DFT results

crystal, case, functional, remark, length of the shortest germanium–hydrogen bond [angstrom], longest Ge–H bond length [angstrom], Ge–O bond length to the surface [angstrom], Δz above the uppermost heavy atom of the adsorbate-free surface [angstrom]
beta-Ga2O3 (010) (clean surface), "Ge atom (in GeH3; bonded to 3 H, and to O of the surface) of reacted GeH4 (split into GeH3 (on O) and H (on Ga)), adsorbed at an areal density of 0.73/nm²", r2SCAN+rVV10, "the surface is metastable, as it has a lower form; other products may be lower", 1.52, 1.53, 1.82, 1.6